First-principles data

When the gas-phase reaction MoO2Br2 + HOSiH2OSiH2OH → MoO2(OSiH2OSiH2OH)Br + HBr (second reactant: a molecular model of a pair of neighbouring silanols; surface modeled: silica) is calculated with ωB97X-D3(BJ), the Mo–Br interatomic distance for the bond that reacts in the first reactant is 2.38 Å, the first-reactant Mayer bond order for the Mo–Br bond that undergoes reaction is 1.03, the Hirshfeld stockholder charge of the first reactant's molybdenum atom is 0.83 e, the H-O distance (shorter reacting bond in the second reactant) is 0.96 Å, the H-O Mayer bond order (shorter reacting bond in the second reactant) is 0.94 and the H-O distance (longer reacting bond in the second reactant) is 0.97 Å. When an O atom (bonded to 1 In and 3 Zn; 2.74 Å from the defect) at an O vacancy holding two H (charge +2; as one H on metal and a hydroxyl; the missing O was bonded to 2 In and 2 Zn; nearest metals Zn at 1.9 Å, In at 2.0 Å, In at 2.3 Å, Zn at 3.0 Å and Zn at 3.5 Å) in a-InZnO (In:Zn = 1:2) is calculated with LAK on r2SCAN geometries (remark: such values missed their lab check; a learned potential made the glass), the electric quadrupole coupling constant C_Q of the O-17 nucleus is -2.31 MHz.